SnCdCu2O4 (space group P-3m1, no. 164), under 20 GPa pressure | PBEsol | cell parameter a: 3.138 Å | lattice constant c: 11.56 Å | mass per unit volume: 7.109 g/cm3 | mean NN distance: 1.843 Å | minimum first-shell distance around Cu: 1.713 Å | maximum first-shell bond length around copper: 1.812 Å